Calculated properties

- Ir(cyclo[C(CH2)CHCHCHCH])(chd) adsorbed on Ir(211), chd: 1,3-cyclohexadiene: optB88-vdW//rev-vdW-DF2 (remark: the same calculation in rev-vdW-DF2 missed its lab check; a pose with a barely broken bond is lower; some starts fell apart, so it may be short-lived) formation energy (against Ir(s), CH4(g) and H2(g)) 8.53 eV
- CHC/C54-TiSi$_2$(131) (Si/Ti-terminated, axis convention a < b < c): r²SCAN+rVV10//rev-vdW-DF2 (remark: the same calculation in rev-vdW-DF2 missed its lab check) formation energy (against CH4(g) and H2(g)) 2.72 eV